Computed values

Calculations on the reaction Hf(NEtMe)4 → HfC12H32N4(H)* (in which the surface's O-H bond parts, with what it took from the surface in brackets; Hf(NEtMe)4 = tetrakis(ethylmethylamido)hafnium) at a full inhibitor layer of ethanol (bound by EtOH + OH* → C2H5O* + H2O; 5.9 per nm²), less one molecule per cell, on amorphous HfO2 with 6.7 OH per nm² (1.19 nm² cell, gas at 10 Pa) with transition-state theory on r2SCAN+rVV10 (remark: not checked against measurements; a product has no bond to the surface, and might desorb; an unconfirmed saddle; crowded by its periodic images; one patch of a glass that a learned potential made; the product can fall back, so it assumes a further step that takes 1 s; with estimated vibrations) yield a log10 of net reaction events per site per second at 150 °C, disregarding competing reactions of -15.3, a log10 of net reaction events per site per second at 250 °C, disregarding competing reactions of -15.9 and a log10 of net reaction events per site per second at 350 °C, disregarding competing reactions of -16.3.